A neutral Ni-on-Te antisite in CuNi2TeO6 in R3 (40-atom cell) was studied in PBEsol+DMFT, where its largest lasting moment of a d shell in the paramagnet equals 1.842 μB and its largest instantaneous moment of a d shell equals 1.899 μB.